DFT results

With PET-OMAD-S (machine-learned potential), we obtain for V3PtB4 in Pmmm (-3% biaxial strain in the (001) plane) a strain energy of 19.92 meV per atom and an average in-plane stress (tensile positive) of -11.79 GPa. Calculations on monoclinic Li$_2$AgAsSeS$_3$ in Cm, No. 8 (-1.2% biaxial strain in the (100) plane) with PBEsol yield a strain energy of 1.382 meV per atom and an average in-plane stress (tensile positive) of -0.785 GPa. With PET-OMat-S+D3(BJ) (machine-learned potential), we obtain for C12H8AuN5O3 in C2 (+1.5% biaxial strain in the (001) plane, other dimensions held) a strain energy of 0.731 meV per atom and an average in-plane stress (tensile positive) of 0.642 GPa. With PBEsol, we obtain for monoclinic Al$_2$InGa$_5$As$_7$Sb in Pm, No. 6 (+0.5% uniaxial strain along [001]) a strain energy of 0.192 meV per atom and a σ (uniaxial, tension positive) of 0.549 GPa. Calculations on trigonal SrCa$_3$Cu$_4$ in P3m1, No. 156 (+2% uniaxial strain along [1-100], other dimensions held) with PET-OMAD-S (machine-learned potential) yield a strain energy of 2.038 meV per atom and a σ (uniaxial, tension positive) of 1.206 GPa. With PET-MAD-S 1.6+D3(BJ) (machine-learned potential), we obtain for monoclinic Hg$_3$Zn$_3$Se$_4$Te$_2$ in Cm, No. 8 (+1.6% biaxial strain in the (100) plane, other dimensions held) a strain energy of 4.637 meV per atom and an average in-plane stress (tensile positive) of 1.650 GPa. Calculations on orthorhombic Sc$_2$TaNbO$_8$ in Pnc2, No. 30 (-1.2% biaxial strain in the (001) plane) with PBEsol yield a strain energy of 3.878 meV per atom and an average in-plane stress (tensile positive) of -4.252 GPa. Calculations on CdCN2 in R-3m (+1.2% shear strain between [11-20] and [0001]) with LDA yield a strain energy of 0.032 meV per atom and a shear stress of 0.054 GPa. With GFN1-xTB (tight binding), we obtain for rhombohedral Ga$_5$N$_4$Sb in R3m, No. 160 (+0.5% biaxial strain in the (0001) plane) a strain energy of 0.455 meV per atom and an average in-plane stress (tensile positive) of 0.931 GPa. Calculations on Ca2CdPBi in Cmc21 (-0.75% uniaxial strain along [100]) with SevenNet-l3i5 (machine-learned potential) (remark: doubtful: it relaxed to a cell whose proportions differ from the given one's by over 8%) yield a strain energy of 0.206 meV per atom and a σ (uniaxial, tension positive) of -0.321 GPa. With PET-OMat-S (machine-learned potential), we obtain for rhombohedral Ag$_3$TaSSe$_3$ in R3m, No. 160 (+2% biaxial strain in the (11-20) plane, other dimensions held) a strain energy of 3.510 meV per atom and an average in-plane stress (tensile positive) of 0.891 GPa. With r²SCAN, we obtain for tetragonal Zr$_4$NO in I4$_1$md, No. 109 (-3% uniaxial strain along [001], other dimensions held) a strain energy of 16.98 meV per atom and a σ (uniaxial, tension positive) of -11.47 GPa.